Within r2SCAN+D3(BJ), AgAs2F12 (P-1) is found to have a near-Fermi-level density of states (DOS, window half-width ≈ 0.4 eV) of 0.195 states/eV per atom and a highest Γ-point phonon frequency of the simulation cell of 762.0 cm-1.

Within HISS, trigonal Sn$_{2}$GePb$_{9}$ (P3m1) is found to have a near-Fermi-level density of states (DOS, window half-width ≈ 0.4 eV) of 0.215 states/eV per atom.

orthorhombic Ca$_{6}$Mg$_{3}$Ag$_{2}$Au (Cmmm) was studied in PBEsol, where its near-Fermi-level density of states (DOS, window half-width ≈ 0.4 eV) equals 0.746 states/eV per atom, its highest Γ-point phonon frequency of the simulation cell equals 196.8 cm-1 and its energy relative to the composition-weighted average of Ca$_{2}$MgAu and Ca$_{2}$MgAg in their P4/mmm forms equals -0.849 meV per atom.

In5GaS8 (I-4) (+2% uniaxial strain along [110]) was studied in r²SCAN, where its near-Fermi-level density of states (DOS, window half-width ≈ 0.4 eV) equals 0.252 states/eV per atom, its E$_{strained}$ − E$_{unstrained}$ equals 2.088 meV per atom and its uniaxial stress (tension positive) equals 1.354 GPa.

monoclinic Ag$_{4}$InSn$_{3}$Sb$_{4}$ (Pm) was studied in PBEsol, where its near-Fermi-level density of states (DOS, window half-width ≈ 0.4 eV) equals 0.416 states/eV per atom.

monoclinic Ba$_{2}$SrCu$_{6}$Ga$_{3}$ (C2/m) was studied in rMS-RPBEl (remark: doubtful), where its near-Fermi-level density of states (DOS, window half-width ≈ 0.4 eV) equals 0.554 states/eV per atom.

monoclinic Y$_{6}$SbAs$_{3}$Se$_{2}$ (C2) was studied in r²SCAN, where its near-Fermi-level density of states (DOS, window half-width ≈ 0.4 eV) equals 0.286 states/eV per atom.

Within rVV10, trigonal HfTi$_{4}$S$_{4}$Se$_{6}$ (P3m1) ([1-100] axis strained by -3.6%, remaining dimensions unchanged) is found to have a near-Fermi-level density of states (DOS, window half-width ≈ 0.4 eV) of 0.358 states/eV per atom, an E$_{strained}$ − E$_{unstrained}$ of 10.64 meV per atom and a uniaxial stress (tension positive) of -4.383 GPa.

orthorhombic Ti$_{3}$WO$_{8}$ (Immm) was studied in PBEsol, where its near-Fermi-level density of states (DOS, window half-width ≈ 0.4 eV) equals 0.518 states/eV per atom, its spin polarisation of the electronic states near the Fermi level equals 12.95 % and its maximum site-projected spin moment equals 0.200 μB.

monoclinic Ga$_{2}$Al$_{2}$N$_{3}$As (Pm) was studied in PBEsol, where its near-Fermi-level density of states (DOS, window half-width ≈ 0.4 eV) equals 0.038 states/eV per atom.

Hf2Mo3VC6 (P3m1) (on the lattice of Hf2Ta3VC6) was studied in HSE06, where its near-Fermi-level density of states (DOS, window half-width ≈ 0.4 eV) equals 0.339 states/eV per atom.

Within HSE06, orthorhombic BaCo$_{2}$As$_{2}$ (Fmmm) is found to have a near-Fermi-level density of states (DOS, window half-width ≈ 0.4 eV) of 0.375 states/eV per atom.

Within PBEsol, tetragonal Sc$_{3}$Co$_{2}$Ni (P4/mmm) is found to have a near-Fermi-level density of states (DOS, window half-width ≈ 0.4 eV) of 0.602 states/eV per atom, a spin polarisation of the electronic states near the Fermi level of 8.88 %, a highest Γ-point phonon frequency of the simulation cell of 298.2 cm-1 and a maximum site-projected spin moment of 0.464 μB.

hexagonal YRu$_{6}$P$_{4}$ (P-6m2) was studied in MS-B86bl, where its near-Fermi-level density of states (DOS, window half-width ≈ 0.4 eV) equals 0.436 states/eV per atom.

Within HSE06, tetragonal Y$_{6}$PdPtAg$_{4}$ (I4/mmm) is found to have a near-Fermi-level density of states (DOS, window half-width ≈ 0.4 eV) of 0.572 states/eV per atom and a highest Γ-point phonon frequency of the simulation cell of 168.4 cm-1.

Within PBEsol, monoclinic La$_{6}$As$_{2}$SbBiP$_{2}$ (C2/m) is found to have a near-Fermi-level density of states (DOS, window half-width ≈ 0.4 eV) of 0.186 states/eV per atom, a Hill shear modulus of 37.62 GPa, an E$_{VRH}$ of 94.76 GPa, a highest Γ-point phonon frequency of the simulation cell of 226.1 cm-1, an energy relative to the composition-weighted average of La$_{6}$As$_{2}$SbBi$_{3}$ and La$_{6}$As$_{2}$SbP$_{3}$ in their C2/m forms of 37.19 meV per atom and a Poisson's ratio from the Hill-averaged bulk and shear moduli of 0.260.